First-principles data

Compound & Symmetry & System & Functional & Remark & Result \\
\hline
Ru(0001) surface step CH$_{3}$CH$_{2}$OH(a) → CH$_{2}$CH$_{2}$OH(a) + H(a) (1.9 MeCp/nm² preadsorbed) & - & slab cell with a surface area of 1.59 nm² & harmonic transition-state theory on rev-vdW-DF2 & this method missed its lab check on clean surfaces' barriers & log10 k$_{fwd}$ (s⁻¹) at 200 °C 3.9; log10 k$_{fwd}$ (s⁻¹) at 300 °C 5.3; log10 k$_{fwd}$ (s⁻¹) at 400 °C 6.4; log10(k$_{rev}$/s⁻¹) at 300 °C, per site at unit coverages 3.8 \\
amorphous In-Ga-Zn oxide (In:Ga:Zn = 2:3:1) & - & O atom (bonded to 2 In and 1 Zn; 3.47 Å from the defect) at interstitial H (charge +1; as a hydroxyl; nearest metals Zn at 2.3 Å, Ga at 2.6 Å, In at 2.6 Å, In at 2.7 Å and Ga at 2.9 Å) & LAK on r²SCAN geometries & such values missed their lab check; a learned potential made the glass & electric quadrupole coupling constant C_Q of the O-17 nucleus -2.29 MHz \\
polar orthorhombic HfO$_{2}$ & Pca2$_{1}$ & $\mathrm{Sr_{Hf}}$-$\mathrm{C_{O}}$, energetically preferred configuration in each charge state & HSE06 hybrid DFT & a charge isn't stable at this strain; not checked against measurements & change in defect formation energy at +1.5% volumetric strain under hydrostatic deformation, charge state 0 -290 meV; E$_{form}$(ε$_{biax}$ = +2%) − E$_{form}$(ε$_{biax}$ = 0), (001) plane, q = 0 -329 meV; formation energy relative to the unstrained crystal at +1% strain under [100] uniaxial stress, defect charge 0 -40 meV \\
SiCH3 adspecies on the Si termination of Mo5Si3(110) & - & - & RPBE//rev-vdW-DF2 & the same calculation in rev-vdW-DF2 missed its lab check & formation energy w.r.t. CH$_{4}$(g) + SiH$_{4}$(g) + H$_{2}$(g) 0.07 eV \\
antipolar orthorhombic (Pbca) ZrO2 with Ce on 12.5% of the cation sites & - & clamped to the polar phase's (111) plane at 0% biaxial strain, in its own lowest orientation, one quasi-random Zr28Ce4O64 cell & r²SCAN+rVV10 & - & effective coordination number of Ce 6.8; average length of bonds to Ce 2.272 Å; effective coordination number of Zr 6.8; average length of bonds to Zr 2.157 Å; effective coordination number of O 3.4; average length of bonds to O 2.166 Å \\
hexagonal La$_{2}$O$_{3}$ & - & $\mathrm{V_{O}}$-$\mathrm{Al_{La}}$, charge -2, spin 1, on the O site with 4 La at a mean 2.39 Å, about C1 symmetry, nucleus: La with 7 O at 2.32 to 2.78 Å, 3.84 Å from the atom with the most spin & PBEsol on HSE06 geometries & the ground state is unsure; probably depends on the cell's size & Voronoi spin population of the atom 0.015 electrons \\
corundum (Al$_{2}$O$_{3}$) & - & $\mathrm{C_{Al}}$ & HSE06 hybrid DFT & this charge state isn't settled & minimum C–O interatomic distance in charge state -1 1.49 Å; off-center displacement of C (charge state -1) 1.43 Å \\
β-Si$_{3}$N$_{4}$ & - & $\mathrm{H_{i}}$-$\mathrm{C_{N}}$, N site with Si coordination number 3 and average bond distance 1.74 Å, supercell moment 1 μB for charge -1, 0 μB for charge -2, metastable atomic arrangement for charge -2 & HSE06 hybrid DFT & one charge is never the lowest (negative U); the pair isn't bound at some charges & ΔQ (-1/-2) 2.55 amu^½ Å; largest single-atom relaxation between charge states -1 and -2 0.27 Å \\